We ran HSE06 on ordered Sn0.25Ge0.75 (P-4m2, No. 115) ((001) biaxial strain, ε = -0.5%) and found that its density of states N(E) averaged over approximately E_F ± 0.2 eV is 0.010 states/eV per atom.
We ran PBEsol on copper gallium telluride (R-3m, No. 166) and found that its resistivity ρ at 300 K is 26.2 μΩ·cm.